Simulation summary

Within HSE06, the fluorine-tin pair (F(i)–Sn(Ga)) in InGaZnO4 (P2/m) (with its cations ordered, in its lowest form at each charge) (remark: the supercell may bias an open shell's anisotropy; not checked against measurements) is found to have a rate of change of the formation energy with equibiaxial tensile strain in (001), charge +1, Fermi level at the top of the valence band of -148 meV/% and a rate of change of formation energy with axial tensile strain, stress applied along [100] only, charge +1, electron chemical potential at the valence band maximum of -54 meV/%.

A silicon antisite on the hafnium site in HfSiO4 (I41/amd) (in its lowest form at each charge) was studied in DD-r2SCAN (remark: the supercell may bias an open shell's anisotropy; not checked against measurements), where its rate of change of the formation energy with equibiaxial tensile strain in (001), charge -1, Fermi level at the top of the valence band equals -20 meV/%, its strain derivative of the defect formation energy for uniaxial stress along [100] (tensile strain positive), charge state -1, E_F at the VBM, minimum over defect orientations equals -36 meV/% and its max ∂E_form/∂ε for [100] uniaxial stress, tension positive, maximum taken over orientations, charge state q = -1, ε_F = VBM equals 17 meV/%.

Within r²SCAN, a molybdenum interstitial defect in sapphire (Al2O3) (in its lowest form at each charge) (remark: the supercell may bias an open shell's anisotropy; not checked against measurements) is found to have a rate of change of the formation energy with equibiaxial tensile strain in (001), charge +2, Fermi level at the top of the valence band of -279 meV/% and a rate of change of formation energy with axial tensile strain, stress applied along [100] only, charge +2, electron chemical potential at the valence band maximum of -98 meV/%.

The lithium-nitrogen pair (Li(i)–N(O)) in m-HfO2 (in its lowest form at each charge) was studied in DD-r2SCAN (remark: the pair may not be bound; the supercell may bias an open shell's anisotropy; not checked against measurements), where its rate of change of the formation energy with equibiaxial tensile strain in (001), charge +3, Fermi level at the top of the valence band equals -81 meV/% and its rate of change of formation energy with axial tensile strain, stress applied along [100] only, charge +3, electron chemical potential at the valence band maximum equals 29 meV/%.

The nitrogen-nitrogen pair (N(O)–N(O)) in A-La2O3 (in its lowest form at each charge) was studied in HSE06 (remark: the supercell may bias an open shell's anisotropy; not checked against measurements), where its rate of change of the formation energy with equibiaxial tensile strain in (001), charge +2, Fermi level at the top of the valence band equals -104 meV/%, its strain derivative of the defect formation energy for uniaxial stress along [100] (tensile strain positive), charge state +2, E_F at the VBM, minimum over defect orientations equals -33 meV/% and its max ∂E_form/∂ε for [100] uniaxial stress, tension positive, maximum taken over orientations, charge state q = +2, ε_F = VBM equals -8 meV/%.

Within DD-r2SCAN, the oxygen-magnesium pair (O(N)–Mg(Si)) in beta-Si3N4 (in its lowest form at each charge) (remark: the supercell may bias an open shell's anisotropy; not checked against measurements) is found to have a rate of change of the formation energy with equibiaxial tensile strain in (001), charge +1, Fermi level at the top of the valence band of -244 meV/%, a strain derivative of the defect formation energy for uniaxial stress along [100] (tensile strain positive), charge state +1, E_F at the VBM, minimum over defect orientations of -131 meV/% and a max ∂E_form/∂ε for [100] uniaxial stress, tension positive, maximum taken over orientations, charge state q = +1, ε_F = VBM of -38 meV/%.

Titanium at the zirconium position in monoclinic ZrO2 (in its lowest form at each charge) was studied in r²SCAN (remark: the supercell may bias an open shell's anisotropy; not checked against measurements), where its rate of change of the formation energy with equibiaxial tensile strain in (001), charge -2, Fermi level at the top of the valence band equals -68 meV/% and its rate of change of formation energy with axial tensile strain, stress applied along [100] only, charge -2, electron chemical potential at the valence band maximum equals -90 meV/%.

Interstitial O in MgO (Fm-3m) (in its lowest form at each charge) was studied in DD-r2SCAN (remark: the supercell may bias an open shell's anisotropy; not checked against measurements), where its min. slope of formation energy vs. (001) biaxial tensile strain across orientational variants of the defect, q = +1, E_F = VBM equals -252 meV/%, its biaxial strain coefficient of the defect formation energy ((001) plane, tensile positive), highest value over all orientations, charge state +1, Fermi energy at the valence-band edge equals -185 meV/%, its strain derivative of the defect formation energy for uniaxial stress along [110] (tensile strain positive), charge state +1, E_F at the VBM, minimum over defect orientations equals -137 meV/% and its max ∂E_form/∂ε for [110] uniaxial stress, tension positive, maximum taken over orientations, charge state q = +1, ε_F = VBM equals -68 meV/%.

Within HSE06, cadmium at the indium position in bixbyite In2O3 (in its lowest form at each charge) (remark: the supercell may bias an open shell's anisotropy; not checked against measurements) is found to have a minimum dE_f/dε over defect orientations for biaxial tensile strain in the (001) plane, charge state 0 of -39 meV/%, a largest (most positive or least negative) strain derivative of the formation energy among defect orientations, (001) biaxial tension, q = 0 of -24 meV/%, a rate of change of the formation energy with uniaxial-stress tensile strain along [110], q = 0, lowest value over orientations of -26 meV/% and a strain derivative of the defect formation energy for uniaxial stress along [110] (tensile strain positive), charge state 0, maximum over defect orientations of 10 meV/%.

Within r²SCAN, the vacancy-fluorine pair (Va(O)–F(O)) in cubic Sc2O3 (Ia-3) (in its lowest form at each charge) (remark: the supercell may bias an open shell's anisotropy; not checked against measurements) is found to have a minimum dE_f/dε over defect orientations for biaxial tensile strain in the (001) plane, charge state 0 of -58 meV/%, a largest (most positive or least negative) strain derivative of the formation energy among defect orientations, (001) biaxial tension, q = 0 of 3 meV/%, a rate of change of the formation energy with uniaxial-stress tensile strain along [110], q = 0, lowest value over orientations of -32 meV/% and a strain derivative of the defect formation energy for uniaxial stress along [110] (tensile strain positive), charge state 0, maximum over defect orientations of 14 meV/%.

Within HSE06, zinc at the gallium position in β-Ga2O3 (C2/m) (in its lowest form at each charge) (remark: the supercell may bias an open shell's anisotropy; not checked against measurements) is found to have a rate of change of the formation energy with equibiaxial tensile strain in (001), charge +1, Fermi level at the top of the valence band of -173 meV/% and a rate of change of formation energy with axial tensile strain, stress applied along [100] only, charge +1, electron chemical potential at the valence band maximum of -95 meV/%.

Within DD-r2SCAN, W on Hf's site next to interstitial H in HfZrO4 (Pc) (an ordered alloy, in its lowest form at each charge) (remark: the supercell may bias an open shell's anisotropy; not checked against measurements) is found to have a rate of change of the formation energy with equibiaxial tensile strain in (001), charge +1, Fermi level at the top of the valence band of 20 meV/% and a rate of change of formation energy with axial tensile strain, stress applied along [100] only, charge +1, electron chemical potential at the valence band maximum of -12 meV/%.

Rhenium at the silicon position in alpha-quartz SiO2 (in its lowest form at each charge) was studied in r²SCAN (remark: the supercell may bias an open shell's anisotropy; not checked against measurements), where its rate of change of the formation energy with equibiaxial tensile strain in (001), charge +1, Fermi level at the top of the valence band equals -7 meV/%, its strain derivative of the defect formation energy for uniaxial stress along [100] (tensile strain positive), charge state +1, E_F at the VBM, minimum over defect orientations equals -11 meV/% and its max ∂E_form/∂ε for [100] uniaxial stress, tension positive, maximum taken over orientations, charge state q = +1, ε_F = VBM equals 13 meV/%.

Within r²SCAN, a vacancy of Ti in anatase TiO2 (I41/amd) (in its lowest form at each charge) (remark: a doubtful state; the supercell may bias an open shell's anisotropy; not checked against measurements) is found to have a strain derivative of the formation energy in charge state 0 under tensile biaxial strain in the (001) plane of -28 meV/%, a rate of change of the formation energy with uniaxial-stress tensile strain along [100], q = 0, lowest value over orientations of -18 meV/% and a strain derivative of the defect formation energy for uniaxial stress along [100] (tensile strain positive), charge state 0, maximum over defect orientations of -5 meV/%.

Within HSE06, Co on Si's site in Si2N2O (Cmc21) (in its lowest form at each charge) (remark: the supercell may bias an open shell's anisotropy; not checked against measurements) is found to have a rate of change of the formation energy with equibiaxial tensile strain in (001), charge -1, Fermi level at the top of the valence band of -163 meV/% and a rate of change of formation energy with axial tensile strain, stress applied along [100] only, charge -1, electron chemical potential at the valence band maximum of -94 meV/%.